First-principles data

| Crystal | Case | Theory | Remark | ⁷¹Ga quadrupolar coupling constant C_Q [MHz] | Electric-field-gradient (EFG) asymmetry η |
|---|---|---|---|---|---|
| reduced-density amorphous InGaZnO4 (ρ = 5.53 g cm⁻³) | Ga atom (bonded to 4 O at 1.82 to 1.86 Å), pristine, quenched model 1 | r²SCAN | such values missed their lab check; a learned potential made the glass | 12.1 | 0.28 |